Computed values

Crystal  Symmetry  System  Theory  Result
Li$_2$HOI(0 0 1)  Pnma, No. 62  film thickness 9.9 Å  HSE06 hybrid DFT  computed minimum direct energy gap 4.736 eV
ordered W$_{0.5}$Mo$_{0.5}$S$_2$  R3m, No. 160  neutral molybdenum vacancy, 24-atom supercell, referenced to the pure elements  PBE+D3(BJ)  formation enthalpy 6.92 eV